C₇H₁₄CuN₄S₂ [P2₁, #4] was studied in r2SCAN+rVV10, where its pressure derivative of the band gap equals 12.7 meV/GPa, its calculated band gap volume deformation potential equals -0.17 eV, its calculated logarithmic volume derivative of the minimum direct bandgap equals -0.19 eV and its bulk modulus equals 13.7 GPa.
Within r2SCAN, AlAu₃Mg [Pmmm, #47] is found to have a bare plasma frequency ω_pl of 7.15 eV, a square root of the mean-square Fermi velocity of 11.3 ×10⁵ m/s, an electrical resistivity times electron MFP of 11.3 ×10⁻¹⁶ Ω m², a minimum plasma frequency of 6.73 eV, a largest principal value of ω_p of 7.68 eV and a best-axis ρλ of 10.3 ×10⁻¹⁶ Ω m².
Cu₂GeSeTe₂ [Imm2, #44] was studied in r2SCAN+rVV10, where its Bader partial charge averaged over Cu sites equals 0.25 e, its Bader partial charge averaged over Ge sites equals 0.59 e, its Bader partial charge averaged over Te sites equals -0.27 e and its Bader partial charge averaged over Se sites equals -0.56 e.
Ga₂O₆SrTi [C2/c, #15] was studied in r2SCAN, where its 4s orbital population per Ga atom (occupied states) equals 0.5, its gallium 4s band centre (filled states only, valence band top at zero) equals -5.30 eV, its 4p orbital population per Ga atom (occupied states) equals 0.7, its gallium 4p band centre (filled states only, valence band top at zero) equals -3.12 eV, its 3d orbital population per Ti atom (occupied states) equals 2.1 and its titanium 3d band centre (filled states only, valence band top at zero) equals -2.61 eV.
Within r2SCAN, AgAl₂Au₂La [P3̄m1, #164] is found to have a L* of 77, a CIELAB a* of 4, a b* of 4 and a CIELAB chroma C* of 6.
Within r2SCAN, Ba₃Bi₂O₉Zn [P3̄m1, #164] is found to have an ε_1 at 633 nm of 4.7 and an imaginary part of the relative permittivity at 633 nm of 2.0.
Within r2SCAN, C₂GeMo₄Zn [P6̄m2, #187] is found to have a bare plasma frequency ω_pl of 4.51 eV, a square root of the mean-square Fermi velocity of 4.76 ×10⁵ m/s, an electrical resistivity times electron MFP of 11.9 ×10⁻¹⁶ Ω m², a minimum plasma frequency of 1.80 eV, a largest principal value of ω_p of 5.37 eV and a best-axis ρλ of 8.43 ×10⁻¹⁶ Ω m².
Cu2CdGeTeS3 [Cm] was studied in r2SCAN, where its electron effective mass equals 0.13 m₀.